Computed values

[r2SCAN+rVV10] Cr23C6 (space group Fm-3m), Mn substituting for Cr (3-fold site), 1 in 23: density of electronic states g(E) within roughly 0.4 eV on either side of the Fermi level = 0.802 states/eV per atom
[HSE06 hybrid DFT] Al2TaNbO8 (space group Cm), neutral vacant O site (site 6 of 8), 36-atom supercell, elemental reference states: formation energy E_f = 6.42 eV
[HSE06 hybrid DFT] ScIrCoIn (space group F-43m), (110) surface, 8.9 Å film: density of electronic states g(E) within roughly 0.2 eV on either side of the Fermi level = 0.507 states/eV per atom
[MEAM (force field)] MnFe2Ni3 (space group C2/m): V/N = 11.5 Å³ per atom
[PET-OMat-S (machine-learned potential)] YCu2Zn3 (space group P6/mmm), Pt incorporated on the Cu sublattice, substitution level 1/12: energy of substitution = -1.31 eV
[HSE12s] La5As4Bi (110) surface (space group I4/mmm), t_film = 12.4 Å (remark: doubtful: it includes the strain energy of another functional's geometry): surface energy σ = 0.54 J/m2
[r2SCAN meta-GGA] In5S7 (space group C2/m), (110) surface, 10.8 Å film: average nearest-neighbor distance ⟨dNN⟩ = 2.502 Å, height difference between the highest and lowest nuclei in the film = 9.937 Å, separation of the closest pair of atoms = 2.387 Å
[HSE06 hybrid DFT] Ba3Sr4 (101) surface (space group I4/mmm), t_film = 4.7 Å: work function Φ = 2.49 eV